Calculated properties

Crystal & System & Functional & Remark & Result \\
\hline
NH$_{2}$/OH/NH-terminated a-Si$_{2}$N$_{2}$O (1.7, 3.4 and 3.4 groups/nm², respectively) & etch step (*NH)2(*O)Si(OH) + HF(g) + H2O(g) → (*NH)2SiF(OH) + *OH + H2O(g) (HF breaking the Si-O back bond, with H2O as the proton's relay), at the silicon atom that originally has 1.62 and 1.66 Å Si-O bonds and 1.70 and 1.73 Å Si-N bonds, losing the 1.66 Å bond, 1.18 nm² per cell & rev-vdW-DF2//r2SCAN+rVV10 & not checked against measurements; one patch of a glass that a learned potential made; one site of one small amorphous model; the surface is metastable, as it has a lower form & E$_{coads}$ (both molecules before reaction, negative when bound) -1.55 eV \\
hydroxylated α-cristobalite SiO$_{2}$(101) surface with a single-silanol density of 4.9 OH/nm² & etch step (*O)3SiF + HF(g) + HF(g) → (*O)2SiF2 + *OH + HF(g) (HF breaking the Si-O back bond, with a second HF as the proton's relay), surface unit cell of 1.63 nm² & rev-vdW-DF2//r2SCAN+rVV10 & not checked against measurements & E$_{coads}$ of both molecules before reaction (negative if bound) -1.22 eV; ΔE (separated reactants → separated products) 0.24 eV; energy of reaction at the most favorable site found, from isolated reactants to desorbed products -0.36 eV; reaction energy before product desorption, relative to the separated reactants -0.11 eV \\